compound  system  method  remark  mean nearest-neighbor distance of Be [Å]  displacement of Be from the lattice site [Å]  mean nearest-neighbor distance of the replaced atom in the undoped host [Å]
InSb (F-43m) with Be replacing 1.56% of the In atoms (2.3×10²⁰ cm⁻³)  periodic supercell, dopant charge state q = 0, undoped r2SCAN+rVV10 cell parameters, site point group -43m  r²SCAN  not checked against measurements  2.516  0.00  2.824
c-Ge (Fd-3m) at a substitutional Be doping level of 3.4×10²⁰ cm⁻³ (atomic fraction 0.781%)  r2SCAN cell size and shape kept as before doping, periodically spaced neutral dopants, local point group -43m  r²SCAN  not checked against measurements  2.259  0.00  2.458